Calculated properties

body-centered cubic molybdenum
functional: DFT-LDA
density of states within about 0.2 eV of the Fermi level: 0.600 states/eV per atom
mean Fermi velocity: 8.194 10⁵ m/s

WGeSi (I4mm), (110) surface, 7.0 Å film
functional: DFT (PBE)
density of states within about 0.2 eV of the Fermi level: 0.657 states/eV per atom

L11 NiCu (R-3m), (10-10) surface, 4.9 Å film
functional: DFT (PBEsol)
density of states within about 0.2 eV of the Fermi level: 1.308 states/eV per atom

Pt₂Al₃, thin film exposing the (10-10) face, roughly 11 Å in thickness, outermost Al sites occupied by Ga
functional: DFT-LDA
density of states within about 0.2 eV of the Fermi level: 0.322 states/eV per atom

Ta2NbGe6 (C222)
functional: DFT-LDA
density of states within about 0.2 eV of the Fermi level: 0.390 states/eV per atom

Ag₃In(11-20) (No. 187), 9.2 Å thin film
functional: revPBE
density of states within about 0.2 eV of the Fermi level: 0.350 states/eV per atom

NbW2Si6 (C2/m), (100) surface, 8.0 Å film
functional: DFT (PBE)
density of states within about 0.2 eV of the Fermi level: 0.587 states/eV per atom

Zr₃CN₂(0 0 1) (No. 71), 9.9 Å thin film
functional: DFT (PBE)
density of states within about 0.2 eV of the Fermi level: 0.435 states/eV per atom

Ba2N (R-3m), (11-20) surface, 9.8 Å film
functional: DFT (PBE)
density of states within about 0.2 eV of the Fermi level: 0.442 states/eV per atom

TiRuSi, (001) film, about 7 Å thick (on the ordered crystal's own axes), with C for the outermost Si
functional: DFT-LDA
density of states within about 0.2 eV of the Fermi level: 0.711 states/eV per atom

NbO₂ (niobium dioxide) (No. 194)
functional: PBE+D3(BJ)
density of states within about 0.2 eV of the Fermi level: 0.775 states/eV per atom

L12 AlFe₃(1 1 1), 4.2 Å thin film
functional: DFT (PBE)
density of states within about 0.2 eV of the Fermi level: 1.105 states/eV per atom
spin polarisation near the Fermi level: -57.78 %
largest spin moment on one atom: 2.423 μB